Computed values

With optB88-vdW, we obtain for V_Pd (q = 0) in Pd2Ag5 in C2/m (28-atom simulation cell) an average DOS within approximately ±0.4 eV of the Fermi level of 0.282 states/eV per atom. With GGA-PBEsol, we obtain for Ge6Si5C in Pm an average DOS within approximately ±0.4 eV of the Fermi level of 0.085 states/eV per atom. Calculations on Zr_Te in tellurium trioxide (TeO3) in R-3c (1 in every 8 substituted) with PET-OMat-S (machine-learned potential) yield a ΔE_sub of -4.65 eV. With DSH, we obtain for V_O (q = 0) (5-fold site) in MgLa2TiO6 in C2/m (30-atom simulation cell) a theoretical maximum bandgap in the neighbourhood of the Fermi energy of 3.631 eV and a theoretical HOMO-LUMO energy gap ΔE_HL of 2.227 eV. Calculations on a MoAl4(100) slab in I4/m (16.4 Å slab) with GGA-PBEsol yield an average DOS within approximately ±0.2 eV of the Fermi level of 0.557 states/eV per atom. Calculations on Ti5Ru7 in P-3m1 with GGA-PBEsol yield an average DOS within approximately ±0.4 eV of the Fermi level of 1.110 states/eV per atom. Calculations on N_O in scandium monoxide (ScO) in P63/mmc (1 in every 18 substituted) with GGA-PBEsol yield a ΔE_sub of 1.84 eV. With PET-MAD-S 1.6 (machine-learned potential), we obtain for a NbRh(110) slab in Pmma (5.1 Å slab) a surface energy per unit area of 2.69 J m⁻². With GGA-PBEsol, we obtain for Fe3Co4PdB8 in P1 a net spin moment of 0.11 μ_B/atom. Calculations on Pb4CdSeSTe3 in Cm with r²SCAN yield an average volume per atom of 30.8 Å³ per atom. Calculations on Au substituting for Mg in Mg2SnGeN4 in Pmn21 (1 in 8) with mTASK yield a net magnetic moment of the simulation cell (spin only) of 1 μ_B and a max. atomic spin moment m_s of 0.308 μ_B. With HSE, we obtain for V_Ga (q = 0) (next to 4 N) in InGa2N2As in Imm2 (30-atom supercell, referenced to the pure elements) (remark: doubtful: it includes the strain energy of another functional's geometry) an E_form of 2.29 eV.